Computed values

compound & space group & theory & ⟨d_NN⟩ (Hg site, 3-fold coordination) [angstrom] \\
\hline
Mn2Hg2S3Te & Pm, no. 6 & r²SCAN & 2.591 \\